DFT results

compound	space group	case	functional	remark	result
monoclinic ordered Hg<sub>0.5</sub>Zn<sub>0.5</sub>S (010) surface	Cm, #8	9.8 Å film	HSE06 hybrid DFT	-	average nearest-neighbor distance 2.363 angstrom; distance between the top and bottom atomic planes of the slab 8.435 angstrom; shortest interatomic distance d<sub>min</sub> 2.270 angstrom
monoclinic CuFrAs (010) surface	C2/m, #12	8.3 Å film	r2SCAN meta-GGA	-	average nearest-neighbor distance 2.701 angstrom; distance between the top and bottom atomic planes of the slab 6.661 angstrom; shortest interatomic distance d<sub>min</sub> 2.217 angstrom
trigonal Pt<sub>3</sub>GeBi<sub>5</sub> (10-10) surface	P31m, #157	22.7 Å film	r2SCAN meta-GGA	-	average nearest-neighbor distance 2.634 angstrom; distance between the top and bottom atomic planes of the slab 21.20 angstrom; shortest interatomic distance d<sub>min</sub> 2.423 angstrom
NbCoCuIn	F-43m	(110) surface, 8.7 Å film	r2SCAN meta-GGA	-	average nearest-neighbor distance 2.507 angstrom; distance between the top and bottom atomic planes of the slab 6.963 angstrom; shortest interatomic distance d<sub>min</sub> 2.412 angstrom
Sc6RuGe2	P-62m	(10-10) surface, 12.5 Å film	r2SCAN meta-GGA	-	average nearest-neighbor distance 2.752 angstrom; distance between the top and bottom atomic planes of the slab 10.96 angstrom; shortest interatomic distance d<sub>min</sub> 2.669 angstrom
monoclinic Ta<sub>2</sub>HfSe<sub>6</sub>	C2/m, #12	freestanding sheet, 1 layer	r2SCAN+D3(BJ)	-	average nearest-neighbor distance 2.606 angstrom; vertical height h between the lowest and highest atoms 3.277 angstrom; cell length a 3.570 angstrom; unit-cell parameter b 18.63 angstrom
tetragonal UNCl (100) surface	P4/nmm, #129	3.8 Å film	DFT (PBEsol)	-	average nearest-neighbor distance 2.414 angstrom; distance between the top and bottom atomic planes of the slab 2.941 angstrom; shortest interatomic distance d<sub>min</sub> 2.172 angstrom
orthorhombic WTaS<sub>4</sub>	Pmmn, #59	freestanding sheet, 3 layers	r2SCAN+D3(BJ)	-	average nearest-neighbor distance 2.419 angstrom; vertical height h between the lowest and highest atoms 15.37 angstrom; average layer-to-layer distance 6.121 angstrom
CoPt3	Pm-3m	(111) surface, 6.6 Å film	r2SCAN meta-GGA	-	average nearest-neighbor distance 2.693 angstrom; distance between the top and bottom atomic planes of the slab 4.427 angstrom; shortest interatomic distance d<sub>min</sub> 2.681 angstrom
hexagonal CoKCl<sub>3</sub> (10-10) surface	P6<sub>3</sub>/mmc, #194	5.9 Å film	HSE06 hybrid DFT	-	average nearest-neighbor distance 2.588 angstrom; distance between the top and bottom atomic planes of the slab 3.815 angstrom; shortest interatomic distance d<sub>min</sub> 2.429 angstrom
Ge3SeTe2	P3m1	(11-20) surface, 8.2 Å film	r2SCAN meta-GGA	-	average nearest-neighbor distance 2.664 angstrom; distance between the top and bottom atomic planes of the slab 6.418 angstrom; shortest interatomic distance d<sub>min</sub> 2.472 angstrom
cubic PtCoSi (110) surface	F-43m, #216	7.7 Å film	DFT (PBEsol)	-	average nearest-neighbor distance 2.341 angstrom; distance between the top and bottom atomic planes of the slab 5.839 angstrom; shortest interatomic distance d<sub>min</sub> 2.321 angstrom
orthorhombic AlTa<sub>3</sub> (001) surface	Cmcm, #63	7.0 Å film	r2SCAN meta-GGA	-	average nearest-neighbor distance 2.777 angstrom; distance between the top and bottom atomic planes of the slab 5.144 angstrom; shortest interatomic distance d<sub>min</sub> 2.739 angstrom
rhombohedral YLaO<sub>2</sub> (11-20) surface	R-3m, #166	13.4 Å film	r2SCAN meta-GGA	-	average nearest-neighbor distance 2.224 angstrom; distance between the top and bottom atomic planes of the slab 11.42 angstrom; shortest interatomic distance d<sub>min</sub> 2.126 angstrom
orthorhombic NiPt<sub>5</sub> (010) surface	Cmmm, #65	11.6 Å film	DFT (PBEsol)	-	average nearest-neighbor distance 2.664 angstrom; distance between the top and bottom atomic planes of the slab 9.461 angstrom; shortest interatomic distance d<sub>min</sub> 2.644 angstrom
RhCo2NiAl4	R-3m	(10-10) surface, 4.7 Å film	DFT (PBEsol)	doubtful	average nearest-neighbor distance 2.412 angstrom; distance between the top and bottom atomic planes of the slab 3.558 angstrom; shortest interatomic distance d<sub>min</sub> 2.356 angstrom